DFT results

Calculations on Fe5 Sc1 Ta4 in P4/mmm with DFT-PBEsol yield an atomic volume of 14.0 Å³ per atom. With DFT-r2SCAN, we obtain for As1 Sc3 Se2 in C2/m a unit-cell edge length a of 6.683 Å, a b of 11.64 Å, a lattice constant c of 3.868 Å, a calculated density of 4.974 g/cm³, a mean nearest-neighbour (NN) spacing of 2.695 Å and an average distance from Se to its 6 nearest neighbors of 2.763 Å.